With r²SCAN, we obtain for In2Pt4YLa (P-6m2) an electronic DOS at the Fermi energy of 0.49 per eV per atom.
Calculations on Hf3Sb (I-4) with r²SCAN yield an average Bader charge of Hf of 0.64 e and an average Bader charge of Sb of -1.91 e.
With r²SCAN, we obtain for CuSe (F-43m) a Cu 3d PDOS per atom integrated over occupied states of 9.6, a normalized first moment of the occupied Cu 3d projected density of states about E_F of -2.65 eV, a Se 4p PDOS per atom integrated over occupied states of 4.7 and a normalized first moment of the occupied Se 4p projected density of states about E_F of -3.20 eV.
With r²SCAN, we obtain for Cu2MgV2O8 (C2/m) a minimum vanadium–oxygen bond distance d_min of 1.66 Å, a minimum copper–oxygen bond distance d_min of 1.95 Å and a minimum magnesium–oxygen bond distance d_min of 2.07 Å.
With r2SCAN+U, we obtain for ordered K0.5Li0.5MnF3 (R3) an effective hole mass parallel to the ab plane of 42 m₀.
Calculations on USc3Li3Se8 (R-3m) with r²SCAN yield a net magnetization of 0.00 Bohr magnetons per atom.
With r2SCAN+rVV10, we obtain for HgK2Rb2P2 (R-3m) a formation energy from the elements of -0.47 eV per atom.
With r²SCAN, we obtain for Rb3NpO4(OH)2·3H2O (C2/c) a conduction-band density-of-states effective mass of 42 m₀, an effective density of states in the conduction band at 300 K of 6.9e+21 cm^-3, an energy difference between the first and second conduction bands of 0.00 eV, a m_h of 18 m₀, a hole DOS mass m_dh of 16 m₀ and an effective DOS N_v (T = 300 K) of 1.7e+21 cm^-3.